Simulation summary

| Crystal | Case | Theory | Remark | Result |
|---|---|---|---|---|
| vacancy-compensated Fe-doped HfO2 (monoclinic, P21/c) with 18.8% Fe on cation sites and 4.69% vacancies on O sites | stress-free, Hf26Fe6O61 SQS supercell, one configuration | r²SCAN | not checked against measurements | relative energy with respect to the ferroelectric Pca2_1 phase -70.1 meV per formula unit |
| dissociative ionization of gaseous HCOF into CHF + O⁺ + 2 e⁻ by electron impact | - | r2SCAN-D4//ωB97X-D3(BJ) | not checked against measurements | thermodynamic threshold (T = 0 K) 21.80 eV |